{"formula": "Ni4Cu3In", "sg": "Pmma, orthorhombic", "xc": "r2SCAN", "resistivity × MFP, worst axis [×10⁻¹⁶ Ω m²]": 14.4, "degree of transport spin polarisation [%]": 16}
{"formula": "HfZr2Zn", "sg": "P4/mmm, tetragonal", "xc": "r2SCAN", "resistivity × MFP, worst axis [×10⁻¹⁶ Ω m²]": 18.3}
{"formula": "LuNiAl", "sg": "P-62m, hexagonal", "xc": "r2SCAN", "resistivity × MFP, worst axis [×10⁻¹⁶ Ω m²]": 17.6}
{"formula": "Co4GeB", "sg": "Pnma", "xc": "r2SCAN", "resistivity × MFP, worst axis [×10⁻¹⁶ Ω m²]": 65.8}
{"formula": "Zn2Ga", "sg": "Pnma", "xc": "r2SCAN", "resistivity × MFP, worst axis [×10⁻¹⁶ Ω m²]": 17.8}
{"formula": "CrMnIr2", "sg": "P4/mmm, tetragonal", "xc": "r2SCAN", "resistivity × MFP, worst axis [×10⁻¹⁶ Ω m²]": 9.69, "degree of transport spin polarisation [%]": 11}
{"formula": "Ca2Ir3AgGe4", "sg": "P-4m2, tetragonal", "xc": "r2SCAN", "resistivity × MFP, worst axis [×10⁻¹⁶ Ω m²]": 24.5}
{"formula": "Cr2MnRuN", "sg": "Amm2, orthorhombic", "xc": "r2SCAN", "resistivity × MFP, worst axis [×10⁻¹⁶ Ω m²]": 24.3}
{"formula": "Au8Ga", "sg": "I4/mmm, tetragonal", "xc": "r2SCAN", "resistivity × MFP, worst axis [×10⁻¹⁶ Ω m²]": 11.3}
{"formula": "Pb2AsAt", "sg": "R-3m, rhombohedral", "xc": "r2SCAN+rVV10", "resistivity × MFP, worst axis [×10⁻¹⁶ Ω m²]": 420}
{"formula": "Sc2Ti2CBi2", "sg": "I4/mmm, tetragonal", "xc": "r2SCAN", "resistivity × MFP, worst axis [×10⁻¹⁶ Ω m²]": 47.4}
{"formula": "Sc2AuZn2", "sg": "Cm", "xc": "r2SCAN", "resistivity × MFP, worst axis [×10⁻¹⁶ Ω m²]": 33.1}
{"formula": "Tb5Tl3", "sg": "P6_3/mcm, hexagonal", "xc": "r2SCAN", "resistivity × MFP, worst axis [×10⁻¹⁶ Ω m²]": 41.3}
{"formula": "FrAuTl2", "sg": "Cmcm", "xc": "r2SCAN", "resistivity × MFP, worst axis [×10⁻¹⁶ Ω m²]": 53.4}
{"formula": "Ta2Ru3Pd3", "sg": "Pmmm", "xc": "r2SCAN", "resistivity × MFP, worst axis [×10⁻¹⁶ Ω m²]": 18.5}
{"formula": "Pd5InSn", "sg": "P4/mmm, tetragonal", "xc": "r2SCAN", "resistivity × MFP, worst axis [×10⁻¹⁶ Ω m²]": 16.8}
{"formula": "Cu5Si2S7", "sg": "Cc, monoclinic", "xc": "r2SCAN", "resistivity × MFP, worst axis [×10⁻¹⁶ Ω m²]": 66.3}
{"formula": "Ba3SiBr2", "sg": "Immm, orthorhombic", "xc": "r2SCAN+rVV10", "resistivity × MFP, worst axis [×10⁻¹⁶ Ω m²]": 729}
{"formula": "Y5Sn3S", "sg": "P6_3/mcm, hexagonal", "xc": "r2SCAN", "resistivity × MFP, worst axis [×10⁻¹⁶ Ω m²]": 61.4}
{"formula": "Pd4GaSn2", "sg": "P1", "xc": "r2SCAN", "resistivity × MFP, worst axis [×10⁻¹⁶ Ω m²]": 22.5}
{"formula": "Zr3FeGa3Ge2", "sg": "P-62m, hexagonal", "xc": "r2SCAN", "resistivity × MFP, worst axis [×10⁻¹⁶ Ω m²]": 26.3}
{"formula": "Zr2Cu", "sg": "C2/m", "xc": "r2SCAN", "resistivity × MFP, worst axis [×10⁻¹⁶ Ω m²]": 24.7}
{"formula": "ScZrCo2", "sg": "P4/mmm, tetragonal", "xc": "r2SCAN", "resistivity × MFP, worst axis [×10⁻¹⁶ Ω m²]": 12.6, "degree of transport spin polarisation [%]": 61}
{"formula": "Ca2AuBi", "sg": "P4/mmm", "xc": "r2SCAN+rVV10", "resistivity × MFP, worst axis [×10⁻¹⁶ Ω m²]": 53.3}